{"formula": "delafossite AlCuO2", "sg": "R-3m", "case": "+2% strain along the [0001] axis, no transverse cell relaxation", "xc": "HSE06", "electron effective mass [electron masses]": 0.64}
{"formula": "Al3LaNi4", "sg": "R-3m", "xc": "r2SCAN", "volume [Å³ per atom]": 15.0}
{"formula": "TiRh4Zn2Ge", "sg": "P4/mmm", "case": "+1% biaxial strain in the (001) plane", "xc": "PBEsol", "volume [Å³ per atom]": 13.5}
{"formula": "Hf3InC", "sg": "Cmcm", "xc": "r2SCAN-L", "density of states within about 0.2 eV of the Fermi level [states/eV per atom]": 0.520}
{"formula": "Cd2HgSe2Te", "sg": "P3m1", "xc": "PBEsol", "lowest optical phonon at the zone centre (negative if imaginary) [cm⁻¹]": 22.88, "reflectance at 589 nm [%]": 32.71, "refractive index at 589 nm": 3.398, "extinction coefficient at 589 nm": 0.925, "refractive index at 193 nm": 1.818, "extinction coefficient at 193 nm": 1.952}
{"formula": "C23H12F3NO6S4", "sg": "P-1", "xc": "rVV10", "remark": "doubtful", "hole mass (harmonic mean over directions) [m_e]": 5.540}
{"formula": "IrTaTi2", "sg": "P4/mmm", "xc": "r2SCAN", "volume [Å³ per atom]": 16.1}
{"formula": "Co6NiPd", "sg": "Pm", "case": "Pm order with 56% unlike pairs", "xc": "SevenNet-0 (machine-learned potential)", "volume [Å³ per atom]": 11.4}